{"compound": "Mg2Ru2Sn", "system": "(100) film, about 10 Å thick (on the ordered crystal's own axes), with Zn for the outermost Mg", "method": "GGA-PBEsol", "net magnetization [μB per atom]": 0.07}
{"compound": "LiLa2FeO6", "space_group": "R-3", "system": "sulfur dopant on an oxygen site, 16.7% S", "method": "BEEF-vdW", "remark": "not the ground state", "net spin magnetic moment per cell [Bohr magnetons]": 3, "highest spin moment of any atom [Bohr magnetons]": 2.382}
{"compound": "Mg6Rh2Pd", "space_group": "P-3m1", "system": "(10-10) surface, 7.8 Å film", "method": "r²SCAN", "WF [eV]": 3.82}
{"compound": "barium iron tantalate", "space_group": "Fm-3m", "method": "r²SCAN", "remark": "not the ground state", "highest spin moment of any atom [Bohr magnetons]": 4.092}
{"compound": "LiCd2GaS4", "space_group": "I-42m", "system": "gold dopant on a cadmium site, 1 in 8", "method": "r²SCAN", "remark": "doubtful", "net spin magnetic moment per cell [Bohr magnetons]": 0.340, "highest spin moment of any atom [Bohr magnetons]": 0.095}
{"compound": "Na4Se3S", "space_group": "P3m1", "method": "GGA-PBEsol", "remark": "doubtful", "mean electronic dielectric constant ε∞": 5.962, "mean long-wavelength refractive index": 2.442}
{"compound": "Rb2NiSb2", "space_group": "Cmcm", "method": "SevenNet-0 (machine-learned potential)", "cell volume per atom [Å³/atom]": 33.4}
{"compound": "UV2O6", "space_group": "P-31m", "system": "(11-20) face, 4.9 Å film", "method": "r²SCAN", "remark": "doubtful", "valence band maximum below the vacuum level [eV]": 4.63}
{"compound": "CaMg6Y", "space_group": "P-6m2", "system": "neutral yttrium-on-magnesium antisite defect (site 1 of 2), 48-atom cell", "method": "DFT-LDA", "electronic DOS in a window of about ±0.4 eV centered on the Fermi energy [states/eV per atom]": 0.681}
{"compound": "Ti3AgS6", "space_group": "R-3", "system": "(11-20) surface, 8.8 Å film", "method": "HSE", "electronic DOS in a window of about ±0.2 eV centered on the Fermi energy [states/eV per atom]": 0.184}
{"compound": "Ta10Nb3", "space_group": "P-1", "method": "HSE", "remark": "doubtful: it includes the strain energy of another functional's geometry", "E_f [eV/atom]": -0.01}
{"compound": "CaPdO3", "space_group": "P6322", "system": "sodium dopant on a calcium site, 1 in 6", "method": "MS0", "net spin magnetic moment per cell [Bohr magnetons]": 1, "highest spin moment of any atom [Bohr magnetons]": 0.060}
{"compound": "RuNi2Cu", "space_group": "R3m", "system": "(11-20) face, 6.4 Å film", "method": "GGA-PBEsol", "electronic DOS in a window of about ±0.2 eV centered on the Fermi energy [states/eV per atom]": 1.399, "spin polarisation of the electronic states near the Fermi level [%]": -28.63, "highest spin moment of any atom [Bohr magnetons]": 0.555}
{"compound": "BaSrTl2I6", "space_group": "R3", "method": "GGA-PBEsol", "Hill-averaged shear modulus GH [GPa]": 2.85, "isotropic Young's modulus in the Voigt–Reuss–Hill (VRH) scheme [GPa]": 8.05, "elastic constant C11 [GPa]": 20.86, "elastic constant C12 [GPa]": 15.98, "elastic constant C13 [GPa]": 13.14, "elastic constant C33 [GPa]": 14.81}
{"compound": "Ag2HfCl6", "system": "lead dopant on a silver site in a sheet, 1 in 8", "method": "r²SCAN", "a [angstrom]": 6.829, "thickness excluding van der Waals radii [angstrom]": 2.889, "mean dopant–neighbour distance over the 6 closest atoms [angstrom]": 2.883, "areal strain based on area per atom [%]": 3.019}
{"compound": "CsPb2F5", "space_group": "I4/mmm", "system": "neutral O interstitial, 32-atom cell, from the pure elements", "method": "SevenNet-0 (machine-learned potential)", "defect formation enthalpy ΔHf [eV]": 0.99}
{"compound": "Pt2S2SeTe", "space_group": "P2/m", "system": "neutral missing selenium atom, 24-atom cell, from the pure elements", "method": "optB88-vdW", "remark": "doubtful: it includes the strain energy of another functional's geometry", "defect formation enthalpy ΔHf [eV]": 1.73}
{"compound": "Sc2Pt11AuIn2", "space_group": "I4/mmm", "method": "PET-OMAD-S (machine-learned potential)", "Hill-averaged shear modulus GH [GPa]": 76.66, "isotropic Young's modulus in the Voigt–Reuss–Hill (VRH) scheme [GPa]": 202.2, "max. Γ phonon freq. (computed cell) [cm-1]": 247.0, "ν_VRH": 0.319, "longitudinal wave velocity of the polycrystalline aggregate [km/s]": 4.061, "transverse acoustic velocity vT in polycrystalline form [km/s]": 2.094}
{"compound": "cesium pentafluoroaluminate", "space_group": "P4/mmm", "method": "HSE", "computed maximum gap around the Fermi energy [eV]": 7.715, "computed highest occupied to lowest unoccupied eigenvalue gap [eV]": 7.715}
{"compound": "IrPd3Ni4Si8", "space_group": "Cm", "system": "neutral native palladium interstitial, 32-atom cell, from the pure elements", "method": "HSE", "remark": "doubtful: it includes the strain energy of another functional's geometry", "defect formation enthalpy ΔHf [eV]": -0.18}
{"compound": "strontium trisulfide", "space_group": "P-421m", "system": "(100) face, 10.0 Å film", "method": "r²SCAN", "surface energy per unit area [J m-2]": 0.43}
{"compound": "Ca2Pd3Ag", "space_group": "R-3m", "system": "neutral Pd vacancy, 24-atom cell", "method": "vdW-DF3-opt2", "electronic DOS in a window of about ±0.4 eV centered on the Fermi energy [states/eV per atom]": 0.417}
{"compound": "Y3ZrAs4", "space_group": "Cmmm", "system": "bismuth dopant on an arsenic site (next to 4 Y and 2 Zr), 1 in 16", "method": "HSE", "ΔE_sub [eV]": 1.85}
{"compound": "Ba3CaPt6Cu2", "space_group": "R3m", "method": "GGA-PBEsol", "E_f [eV/atom]": -0.64}